Computed values

When Th4Sb2AsP in P2/m is calculated with r2SCAN+rVV10, the interband ε<sub>2</sub> at 3 eV is 11 and the interband ε<sub>2</sub> at 5 eV is 7.9.
We ran r2SCAN on K3Ag4F12 in Im-3 and found that its interband ε<sub>2</sub> at 3 eV is 0.22 and its interband ε<sub>2</sub> at 5 eV is 0.07.
When rhombohedral Ba<sub>2</sub>Au<sub>6</sub>ZnAl in R-3m is calculated with r2SCAN, the interband ε<sub>2</sub> at 3 eV is 5.9 and the interband ε<sub>2</sub> at 5 eV is 4.8.
We ran r2SCAN on PtCuAl in C2/m and found that its interband ε<sub>2</sub> at 0.5 eV is 50, its interband ε<sub>2</sub> at 0.75 eV is 40, its interband ε<sub>2</sub> at 1 eV is 28, its interband ε<sub>2</sub> at 1.25 eV is 19, its interband ε<sub>2</sub> at 1.5 eV is 15 and its interband ε<sub>2</sub> at 2 eV is 9.3.
We ran r2SCAN on monoclinic Rh<sub>4</sub>Ge<sub>3</sub>P in Pm and found that its interband ε<sub>2</sub> at 3 eV is 16 and its interband ε<sub>2</sub> at 5 eV is 12.
We ran r2SCAN on monoclinic La<sub>4</sub>CO<sub>3</sub> in P2/c and found that its interband ε<sub>2</sub> at 3 eV is 2.0 and its interband ε<sub>2</sub> at 5 eV is 2.8.
We ran r2SCAN on hexagonal ordered Mg<sub>1.5</sub>Hg<sub>1.5</sub>Pd in P-62m and found that its interband ε<sub>2</sub> at 0.5 eV is 80, its interband ε<sub>2</sub> at 0.75 eV is 88, its interband ε<sub>2</sub> at 1 eV is 77, its interband ε<sub>2</sub> at 1.25 eV is 40, its interband ε<sub>2</sub> at 1.5 eV is 29 and its interband ε<sub>2</sub> at 2 eV is 13.
When cubic Ca<sub>4</sub>Rh<sub>7</sub>P<sub>6</sub> in Im-3m is calculated with r2SCAN, the interband ε<sub>2</sub> at 0.5 eV is 32, the interband ε<sub>2</sub> at 0.75 eV is 39, the interband ε<sub>2</sub> at 1 eV is 33, the interband ε<sub>2</sub> at 1.25 eV is 28, the interband ε<sub>2</sub> at 1.5 eV is 28 and the interband ε<sub>2</sub> at 2 eV is 23.
We ran r2SCAN on orthorhombic Ti<sub>3</sub>Rh<sub>2</sub>Si<sub>3</sub> in Cmcm and found that its interband ε<sub>2</sub> at 3 eV is 14 and its interband ε<sub>2</sub> at 5 eV is 9.9.
When orthorhombic W<sub>2</sub>B<sub>3</sub> in Imm2 is calculated with r2SCAN, the interband ε<sub>2</sub> at 0.5 eV is 35, the interband ε<sub>2</sub> at 0.75 eV is 41, the interband ε<sub>2</sub> at 1 eV is 41, the interband ε<sub>2</sub> at 1.25 eV is 29, the interband ε<sub>2</sub> at 1.5 eV is 22 and the interband ε<sub>2</sub> at 2 eV is 22.
When tetragonal Ca<sub>2</sub>Pd<sub>4</sub>Sn<sub>3</sub>Ge in P-4m2 is calculated with r2SCAN, the interband ε<sub>2</sub> at 3 eV is 4.5 and the interband ε<sub>2</sub> at 5 eV is 7.2.
When tetragonal Ti<sub>2</sub>SiP<sub>3</sub> in P-4m2 is calculated with r2SCAN, the interband ε<sub>2</sub> at 3 eV is 21 and the interband ε<sub>2</sub> at 5 eV is 16.
We ran r2SCAN on rhombohedral SrCuZnAl in R3m and found that its interband ε<sub>2</sub> at 0.5 eV is 50, its interband ε<sub>2</sub> at 0.75 eV is 15, its interband ε<sub>2</sub> at 1 eV is 21, its interband ε<sub>2</sub> at 1.25 eV is 19, its interband ε<sub>2</sub> at 1.5 eV is 15 and its interband ε<sub>2</sub> at 2 eV is 7.8.
We ran r2SCAN on cubic ZrTaRu<sub>2</sub> in Fm-3m and found that its interband ε<sub>2</sub> at 0.5 eV is 71, its interband ε<sub>2</sub> at 0.75 eV is 32, its interband ε<sub>2</sub> at 1 eV is 18, its interband ε<sub>2</sub> at 1.25 eV is 17, its interband ε<sub>2</sub> at 1.5 eV is 16 and its interband ε<sub>2</sub> at 2 eV is 19.
We ran r2SCAN on kojonenite (Pd<sub>7</sub>SnTe<sub>2</sub>) and found that its interband ε<sub>2</sub> at 3 eV is 8.8 and its interband ε<sub>2</sub> at 5 eV is 5.7.
We ran r2SCAN on orthorhombic Ca<sub>4</sub>PdAg<sub>3</sub> in Pmm2 and found that its interband ε<sub>2</sub> at 0.5 eV is 38, its interband ε<sub>2</sub> at 0.75 eV is 30, its interband ε<sub>2</sub> at 1 eV is 21, its interband ε<sub>2</sub> at 1.25 eV is 18, its interband ε<sub>2</sub> at 1.5 eV is 18 and its interband ε<sub>2</sub> at 2 eV is 10.
When Zr2Cu2Al in Cmmm is calculated with r2SCAN, the interband ε<sub>2</sub> at 3 eV is 12 and the interband ε<sub>2</sub> at 5 eV is 8.2.
We ran r2SCAN on cubic HfMoCr<sub>4</sub> in F-43m and found that its interband ε<sub>2</sub> at 0.5 eV is 53, its interband ε<sub>2</sub> at 0.75 eV is 34, its interband ε<sub>2</sub> at 1 eV is 29, its interband ε<sub>2</sub> at 1.25 eV is 35, its interband ε<sub>2</sub> at 1.5 eV is 38 and its interband ε<sub>2</sub> at 2 eV is 48.
When orthorhombic Ni<sub>2</sub>RhP in Cmcm is calculated with r2SCAN, the interband ε<sub>2</sub> at 0.5 eV is 99, the interband ε<sub>2</sub> at 0.75 eV is 68, the interband ε<sub>2</sub> at 1 eV is 39, the interband ε<sub>2</sub> at 1.25 eV is 27, the interband ε<sub>2</sub> at 1.5 eV is 21 and the interband ε<sub>2</sub> at 2 eV is 20.
When Ta4Ru2N in Fd-3m is calculated with r2SCAN, the interband ε<sub>2</sub> at 3 eV is 18 and the interband ε<sub>2</sub> at 5 eV is 14.
When tetragonal Mo<sub>2</sub>Rh in I4/mmm is calculated with r2SCAN, the interband ε<sub>2</sub> at 3 eV is 33 and the interband ε<sub>2</sub> at 5 eV is 12.
When LaSi2 in C2/m is calculated with r2SCAN, the interband ε<sub>2</sub> at 3 eV is 15 and the interband ε<sub>2</sub> at 5 eV is 9.9.
When tetragonal Sr<sub>2</sub>Pd<sub>4</sub>ZnSb<sub>3</sub> in P-4m2 is calculated with r2SCAN, the interband ε<sub>2</sub> at 3 eV is 6.3 and the interband ε<sub>2</sub> at 5 eV is 6.3.
We ran r2SCAN on rhombohedral Sc<sub>4</sub>IrAu<sub>2</sub>Zn in R-3m and found that its interband ε<sub>2</sub> at 0.5 eV is 62, its interband ε<sub>2</sub> at 0.75 eV is 37, its interband ε<sub>2</sub> at 1 eV is 25, its interband ε<sub>2</sub> at 1.25 eV is 18, its interband ε<sub>2</sub> at 1.5 eV is 14 and its interband ε<sub>2</sub> at 2 eV is 11.